Simulation summary

rock salt lead monoselenide, strontium incorporated on the lead sublattice by HSE06 => r_min(Sr–Se), charge state q = 0 3.07 angstrom, Sr dopant offset from the lattice site at q = 0 0.00 angstrom